DFT results

According to r2SCAN, polar orthorhombic (Pca21) HfO2 with Sc on 6.25% of the cation sites and compensating vacancies on 1.56% of the O sites ((111) film at +2% biaxial strain, one quasi-random Hf30Sc2O63 cell, uniform polarization reversal with oxygen crossing the cation planes, through Pbcm) (remark: not checked against measurements) has a ΔEsw (switching barrier) of 186.6 meV per formula unit, an E_reversed − E_initial (dopants fixed in place) of -3.4 meV per formula unit and a Ps along c (ΔP/2) of 71.9 μC/cm2.
At the LDA level, Y/W co-substituted Pca2₁ ZrO₂ (Y on 6.25% of cation sites, W on 3.12% of cation sites) (σ = 0, Zr₂₉Y₂WO₆₄ SQS (one configuration), homogeneous P reversal through P4_2/nmc) (remark: not checked against measurements) shows a ΔEsw (switching barrier) of 36.7 meV per formula unit, an E_reversed − E_initial (dopants fixed in place) of -5.3 meV per formula unit and a Ps along c (ΔP/2) of 55.4 μC/cm2.
At the PBEsol level, wurtzite AlN with Zn on 16.7% of the cation sites and Zr on 16.7% of the cation sites ((0001) film at +1% biaxial strain, one quasi-random Al32Zn8Zr8N48 cell, lowest unconstrained path found for polarization reversal in 48 formula units) (remark: not checked against measurements) shows a ΔEsw (switching barrier) of 62.5 meV per formula unit.
At the HSE06 on r2SCAN+rVV10 geometries level, polar orthorhombic Hf₀.₇₅Zr₀.₂₅O₂ (space group 29) with a cation-site Ti fraction of 6.25% (σ = 0, Hf₂₃Zr₇Ti₂O₆₄ SQS (one configuration), homogeneous P reversal through P4_2/nmc) (remark: not checked against measurements) shows a ΔEsw (switching barrier) of 59.8 meV per formula unit.
At the LDA level, vacancy-compensated Gd-doped Pca2₁ HfO₂, Gd on 6.25% of cation sites and vacancies on 1.56% of O sites (film orientation (111), biaxial strain -3%, one Hf₃₀Gd₂O₆₃ SQS, switching path: uniform, via Pbcm, oxygen through the cation planes) (remark: not checked against measurements) shows a ΔEsw (switching barrier) of 134.0 meV per formula unit, an E_reversed − E_initial (dopants fixed in place) of 11.4 meV per formula unit and a Ps along c (ΔP/2) of 65.6 μC/cm2.
At the HSE06 on r2SCAN+rVV10 geometries level, Si/Sn co-substituted Pca2₁ ZrO₂ (Si on 3.12% of cation sites, Sn on 3.12% of cation sites) (stress-free, one Zr₃₀SiSnO₆₄ SQS, most favourable unconstrained ferroelectric reversal path identified in a cell of 32 f.u.) (remark: not checked against measurements; the path passes a structure below both polar states) shows a ΔEsw (switching barrier) of 1.2 meV per formula unit.
According to LDA, polar orthorhombic (Pca21) HfO2 with Be on 3.12% of the cation sites and compensating vacancies on 1.56% of the O sites ((111) film at -2% biaxial strain, one quasi-random Hf31BeO63 cell, uniform polarization reversal with the polar and spacer layers swapping roles) (remark: not checked against measurements) has a ΔEsw (switching barrier) of 48.7 meV per formula unit, an E_reversed − E_initial (dopants fixed in place) of -5.3 meV per formula unit and a Ps along c (ΔP/2) of 54.1 μC/cm2.
According to r2SCAN, vacancy-compensated Lu-doped Pca2₁ HfO₂, Lu on 6.25% of cation sites and vacancies on 1.56% of O sites ((001) film, 0% biaxial strain, Hf₃₀Lu₂O₆₃ SQS cell, homogeneous polarization switching with polar and spacer layers interchanged) (remark: not checked against measurements) has a ΔEsw (switching barrier) of 67.2 meV per formula unit, an E_reversed − E_initial (dopants fixed in place) of 13.5 meV per formula unit and a Ps along c (ΔP/2) of 47.9 μC/cm2.
According to HSE06 on r2SCAN+rVV10 geometries, vacancy-compensated Sr-doped Pca2₁ Hf₀.₂₅Zr₀.₇₅O₂, Sr on 3.12% of cation sites and vacancies on 1.56% of O sites (fully relaxed at zero stress, one Zr₂₄Hf₇SrO₆₃ special quasirandom structure, uniform switching path that exchanges the polar and spacer layers) (remark: not checked against measurements) has a ΔEsw (switching barrier) of 47.8 meV per formula unit.
At the r2SCAN+rVV10 level, Y/Mo co-substituted Pca2₁ ZrO₂ (Y on 6.25% of cation sites, Mo on 3.12% of cation sites) (fully relaxed at zero stress, one Zr₂₉Y₂MoO₆₄ special quasirandom structure, uniform switching path that exchanges the polar and spacer layers) (remark: not checked against measurements) shows a ΔEsw (switching barrier) of 30.5 meV per formula unit, an E_reversed − E_initial (dopants fixed in place) of 1.4 meV per formula unit and a Ps along c (ΔP/2) of 52.7 μC/cm2.
According to r2SCAN, polar orthorhombic HfO₂ (space group 29) with a cation-site Ti fraction of 6.25% ((001) thin film, 0% epitaxial strain, one Hf₃₀Ti₂O₆₄ SQS supercell, lowest unconstrained path found for ferroelectric switching of 32 f.u.) (remark: not checked against measurements) has a ΔEsw (switching barrier) of 36.8 meV per formula unit.
According to r2SCAN, (Mg, Ti)-codoped w-AlN with Mg on 16.7% and Ti on 16.7% of cation sites ((0001) film, -1% biaxial strain, Al₃₂Mg₈Ti₈N₄₈ SQS cell, homogeneous polarization switching via the h-BN-like structure) (remark: not checked against measurements) has a ΔEsw (switching barrier) of 335.3 meV per formula unit, an E_reversed − E_initial (dopants fixed in place) of -0.9 meV per formula unit and a Ps along c (ΔP/2) of 129.7 μC/cm2.